crystal; space group; system; functional; tensile surface stress τ averaged over in-plane directions [N/m]
Cu2Si; Immm; (110) surface, ending in Cu2Si over Cu2Si; r2SCAN; 2.5
cubic MoSrO₃(210) slab; Pm-3m; terminated by a half-occupied layer of SrO over MoO₂; r2SCAN; 1.3
PdRuNb₆(110) slab; Pm-3; terminated by a half-occupied layer of Nb over 2 Nb and RuPd; r2SCAN; 1.8
NiPS(100) slab; P2₁3; terminated by PS over 2 Ni; r2SCAN; 3.3